Calculated properties

Crystal	System	Functional	Remark	Energy of reaction with all species adsorbed separately [eV]
bond cleavage in HCHO* to yield CH2* and O* on Rh(111) with an acetylacetonate adlayer of 1.9 ligands nm⁻²	1.57 nm² cell, acac: acetylacetonate	RPBE//rev-vdW-DF2	not checked against measurements	0.13